At the DFT (PBEsol) level, potassium oxide (K2O) (space group Pnma) shows an E_form of -1.0 eV atom⁻¹. When K2O (anti-fluorite, Fm-3m) is measured, the formation enthalpy is -86.4 kcal/mol (298 K).

According to r2SCAN meta-GGA, Y3Cu2Ag (space group P4/mmm) has a computed band gap of 0.0 eV.

According to LAK, Cd5ZnS4Te2 (space group P3m1) (remark: doubtful: it includes the strain energy of another functional's geometry) has an E_form of -0.8 eV atom⁻¹.

According to DFT-LDA, ScIr2AgB2 (space group Cmmm) has a computed band gap of 0.0 eV.

According to SevenNet-0 (machine-learned potential), SrAuSi2P3 (space group P2_1/m) has a volume per atom of 23 Å^3/atom.

At the optB88-vdW level, Ta2Mo2Se5Te3 (space group P3m1) (remark: doubtful: it includes the strain energy of another functional's geometry) shows an E_form of -0.5 eV atom⁻¹.

According to PET-OMat-S (machine-learned potential), InGa5Sb6 (space group P3m1) (biaxial ε∥ = -1%, (10-10) plane) has a volume per atom of 31 Å^3/atom.

At the SCAN level, KGaTe2 (space group I4/mcm) shows a conduction-band effective mass of 0.30 m0.

According to optPBE-vdW, Au4CuSn3 (space group Pmm2) has a DOS near EF (about ±0.2 eV) of 0.361 states/eV per atom.

At the PET-OMat-S (machine-learned potential) level, NiNbAl2 (space group P4/mmm) (remark: without LO-TO splitting) shows a maximum zone-center phonon frequency (no LO-TO splitting) of 374 1/cm.

At the r2SCAN meta-GGA level, NbMo2 (space group Cmcm) shows a first-shell Nb bond distance (max.) of 2.813 Å.

According to LDA (VWN), Ti4AuInC2 (space group P-6m2) (remark: doubtful: the average over energy may be far from the value at the Fermi level itself, and can even change the other way) has a DOS near EF (about ±0.2 eV) of 0.707 states/eV per atom.

According to DFT (PBEsol), NaSbSe2 (space group R-3m) has a volume per atom of 25 Å^3/atom.

At the mBEEF level, TaIr5 (space group Cmmm) (-0.75% biaxial strain in the (001) plane) shows a volume per atom of 14 Å^3/atom.

According to PET-MAD-S 1.6 (machine-learned potential), VTaAl6 (space group P4/mmm) has an isotropic shear modulus μ (Hill approximation) of 104.4 GPa, a modulus of elasticity (Hill average) of 246.9 GPa, a single-crystal elastic constant C11 of 247.6 GPa, a single-crystal elastic constant C12 of 101.9 GPa, a single-crystal elastic constant C13 of 47.40 GPa and a single-crystal elastic constant C33 of 280.9 GPa.

At the HSE06 hybrid DFT level, Zr3Sc3Ru2Pt4 (space group I4/mmm) shows a DOS near EF (about ±0.4 eV) of 0.467 states/eV per atom and a highest phonon frequency at q = 0 for the cell used in the calculation of 285.9 1/cm.

At the DFT (PBEsol) level, Na2ThP2 (space group P-3m1) (remark: without LO-TO splitting) shows a maximum zone-center phonon frequency (no LO-TO splitting) of 260 1/cm.

According to MACE-MPA-0 (machine-learned potential), Zr2AuC (space group R-3m) has an isotropic shear modulus μ (Hill approximation) of 65.01 GPa, a modulus of elasticity (Hill average) of 170.3 GPa, a single-crystal elastic constant C11 of 233.0 GPa, a single-crystal elastic constant C12 of 93.48 GPa, a single-crystal elastic constant C13 of 112.2 GPa and a single-crystal elastic constant C33 of 242.8 GPa.

At the DFT (PBEsol) level, InGa4Al3P8 (space group R3m) (remark: without LO-TO splitting) shows a maximum zone-center phonon frequency (no LO-TO splitting) of 460 1/cm.

According to rev-vdW-DF2, SrPdSb (space group P-6m2) (+2% axial strain in the [1-100] direction) has a volume per atom of 27 Å^3/atom.

According to r2SCAN meta-GGA, HfW3 (space group P4/mmm) (in the HfNb3 lattice) has a (ρλ)_ab of 7.019 10⁻¹⁶ Ω m² and a ρλ product along [001] of 7.335 10⁻¹⁶ Ω m².

At the PET-OMAD-S (machine-learned potential) level, MgCu2SnSe4 (space group I-4) shows an E_form of -0.5 eV atom⁻¹.

According to SevenNet-l3i5+D3(BJ) (machine-learned potential), BeTe (space group P-3m1) has a lowest Γ-point phonon frequency excluding acoustic modes (imaginary reported as negative) of 27.86 1/cm.

At the mBEEF level, AuAlS2 (space group I-42d) shows an orientationally averaged effective hole mass (harmonic average) of 0.862 m0.